| Formula | Space group | System | Theory | Remark | Result | measured |
|---|---|---|---|---|---|---|
| monoclinic In4Au2Mg3 | C2/m | - | MS1 | doubtful: it includes the strain energy of another functional's geometry | formation energy per atom -0.34 eV per atom | - |
| NiAgO2 | - | (001)-oriented film, film thickness ~7 Å, plane indexed on the ordered lattice, Na replacing the outermost Ag atoms | PBEsol+DMFT | - | maximum long-time d-shell magnetic moment in the paramagnetic phase 1.098 μ_B; largest instantaneous d-electron local moment 1.432 μ_B | - |
| WMo2S5Te | P3m1 | Sb substituting for Te, 1 in 7 | vdW-DF2 | doubtful: the moment doesn't fit the electron count, so bands are partly filled on this k-mesh | total magnetic moment per cell 0.554 μ_B; maximum site-projected spin moment 0.065 μ_B | - |
| tetragonal Sc5GeS4 | I4/m | - | PET-OMat-S (machine-learned potential) | - | lowest zone-center optical phonon frequency (negative if imaginary) 115.2 1/cm | - |
| beta-GaS | P63/mmc | Si substituting for S, 1 in 16 | r2SCAN+D3(BJ) | - | unit-cell edge length a 3.629 Å; c-axis lattice parameter 15.01 Å; doped-site bond distance d_avg, averaged over the 3 nearest neighbours 2.292 Å; relative change in volume per atom -0.520 % | - |
| triclinic TiSnO3 | P-1 | vanadium atom occupying a Ti lattice site, 1 out of 6 | r2SCAN+rVV10 | - | total magnetic moment per cell 1 μ_B; maximum site-projected spin moment 0.806 μ_B | - |
| orthorhombic SnRbCl3 | Amm2 | (010) surface, 7.6 Å thick | PBEsol+D3 | doubtful: it includes the strain energy of another functional's geometry | E_surf 0.12 J/m^2 | - |
| monoclinic TiBaO3 | P2_1/m | (001) surface, 6.3 Å thick | HISS | - | computed lowest direct bandgap 5.989 eV | bulk TiBaO3 (P4mm): smallest direct gap 3.05 eV (298 K, optical absorption) |
| monoclinic Al8P2As3Sb3 | Cm | - | PBEsol | - | computed largest E_g near the Fermi energy 0.736 eV; computed highest occupied to lowest unoccupied eigenvalue gap 0.736 eV | - |
| monoclinic Al2InNAs2 | Cm | O atom occupying a N lattice site, 1 out of 6 | r2SCAN+rVV10 | - | density of states within about 0.4 eV of the Fermi energy 0.102 states/eV per atom | - |
| Ag2PbMnCl6 | R-3 | - | HSE06 | - | formation energy per atom -1.08 eV per atom | - |
| FrSnTe3 | P-1 | - | HSE06 | - | unit-cell edge length a 7.866 Å; unit-cell parameter b 8.634 Å; c-axis lattice parameter 8.440 Å; density ρ 5.142 g/cm³; average distance from each atom to its closest neighbor 2.980 Å; minimum interatomic distance 2.690 Å | - |
| monoclinic Nb2TaHf4C7 | Cm | - | SCAN | - | density of states within about 0.4 eV of the Fermi energy 0.252 states/eV per atom | - |
| Au2Ag | Pnma | (100) surface, 8.7 Å film | EAM (force field) | - | E_surf 1.17 J/m^2 | - |
| YAgS2 | Pnma | neutral Y vacancy, 32-atom cell, from the pure elements | HSE06 | doubtful: it includes the strain energy of another functional's geometry | formation enthalpy 9.02 eV | - |
| L21 GaFe2Ti | - | (110) surface, 8.1 Å thick | LDA | - | density of states within about 0.2 eV of the Fermi energy 1.036 states/eV per atom; spin polarization near the Fermi level -43.48 %; maximum site-projected spin moment 1.263 μ_B | - |
| ZrNbFe2P2 | Pmn21 | - | mBEEF | - | average volume per atom 13.0 A^3/atom | - |
| tetragonal Al3Ag | P4/nmm | (100) surface, 10.1 Å thick | HSE06 | - | density of states within about 0.2 eV of the Fermi energy 0.365 states/eV per atom | - |
| rhombohedral Sn2Pd4ScMg | R-3m | - | PET-OMat-S (machine-learned potential) | - | bulk modulus B_0 114 GPa | - |
| MoRuGe | P-6m2 | (11-20) surface, 8.4 Å film | r2SCAN+D3(BJ)+SOC | doubtful: it includes the strain energy of another functional's geometry | E_surf 2.75 J/m^2 | - |
| Ni2B | Pnma | neutral B interstitial, 24-atom cell | r2SCAN | - | max. displacement of host atoms 0.615 Å | - |
| Pb4CdS5 | Immm | (100) surface, 4.1 Å film | r2SCAN | doubtful: the cells may differ in a second way, such as a distortion that only some of them made, so their differences needn't come from the stated change | VBM depth below vacuum 5.07 eV | - |
| rhombohedral Ni4CoFe2 | R3m | (11-20) surface, 3.7 Å thick | PBEsol+DMFT | - | maximum long-time d-shell magnetic moment in the paramagnetic phase 2.722 μ_B; largest instantaneous d-electron local moment 2.879 μ_B | - |
| ZrTa2MoC3 | Cm | - | HSE06 | - | density of states within about 0.4 eV of the Fermi energy 0.173 states/eV per atom | - |
| tetragonal Pd8Nb | I4/mmm | (100) surface, 16.5 Å thick | PBEsol | - | work function φ 4.85 eV | - |
| Ba2MgAsSb | - | (100) film, about 10 Å thick (on the ordered crystal's own axes), with Ca for the outermost Ba | HSE06 | - | VBM depth below vacuum 4.06 eV | - |
| cubic PdScMg2 | F-43m | (110) surface, 9.4 Å thick | r2SCAN | - | work function φ 3.53 eV | - |
| tetragonal PtCo2Nb | P4/mmm | neutral Co vacancy, 32-atom supercell | r2SCAN+rVV10 | - | density of states within about 0.4 eV of the Fermi energy 0.471 states/eV per atom; spin polarization near the Fermi level -22.95 %; total magnetic moment per cell 6.447 μ_B; maximum site-projected spin moment 1.039 μ_B | - |
| monoclinic Au3Pd2Ca2 | C2/m | (100) surface, 13.4 Å thick | LDA | - | density of states within about 0.2 eV of the Fermi energy 0.353 states/eV per atom | - |
| V6RhGa | Pm-3 | Ag substituting for Rh, 1 in 4 | r2SCAN | - | substitution energy E_sub 2.75 eV | - |
| orthorhombic KCs3Cl4 | Cmmm | neutral Cs on the K site, relative to the pure elements, supercell of 32 atoms | LDA | - | formation enthalpy -0.21 eV | - |
| Sn3GeSi10 | Cm | P substituting for Si (site 9 of 10), 1 in 50 | optPBE-vdW | doubtful: it includes the strain energy of another functional's geometry | substitution energy E_sub 0.54 eV | - |